First-principles data

Compound & Symmetry & Case & Functional & Nearest-neighbor H-Ta distance (charge state +1) [angstrom] & Δr(H) from the lattice site, q = +1 [angstrom] & Nearest-neighbor H-Ta distance (charge state 0) [angstrom] & Δr(H) from the lattice site, q = 0 [angstrom] \\
\hline
ferroelectric LiTaO3 & R3c & H on O's site & HSE06 & 2.04 & 0.09 & 1.97 & 0.05 \\